With GGA-PBEsol, we obtain for a thin film exposing the (001) face of BaIr₄In₆ (slab thickness of about 10 Å, indexed in the ordered cell, In atoms nearest the surface replaced with Al) a work function of 3.9 eV. Calculations on BaSrHf₂O₆ in Pm, No. 6 with GGA-PBEsol yield an electron effective mass of 0.54 electron masses.